Calculated properties

formula, symmetry, case, theory, remark, cell volume per atom [Å^3/atom]
orthorhombic Pb4CdSeTe4, #44, -, DFT-r2SCAN, -, 33.6
TiGeO4, I-4, -, MACE-MPA-0 (machine-learned potential), -, 20.7
hexagonal Kr, #194, -, rVV10, -, 42.0
trigonal AlInScN3, #156, uniaxial strain ε = -1.2% along [0001], DFT-r2SCAN, -, 13.4
rhombohedral AlNiSc2O6, #146, -, SevenNet-l3i5 (machine-learned potential), -, 10.5
rhombohedral BiHf2N, #160, -, PET-OMAD-S (machine-learned potential), -, 17.3
monoclinic Fe2Ba2NaN3, #15, -, DFT-r2SCAN, -, 18.1
monoclinic PS2, #5, -, PET-MAD-S 1.6+D3(BJ) (machine-learned potential), -, 23.5
tetragonal CdFe2Si, #123, -, r2SCAN-L, doubtful, 13.2
orthorhombic AuAg9, #47, -, EAM (force field), -, 17.0
thortveitite-type Sc2Ge2O7, #12, at 12 GPa, DFT-HSE06, -, 11.6
orthorhombic GaW2Ta, #40, -, N12, -, 15.7
tetragonal GaCu3Pd4, #139, -, DFT-PBEsol, -, 13.3
tetragonal Mg2SnCa2Se5, #107, -, DFT-r2SCAN, -, 24.5
monoclinic Hf6Si2BC, #12, -, DFT-r2SCAN, -, 16.7
hexagonal Ni7Nb, #187, -, DFT-HSE06, -, 11.2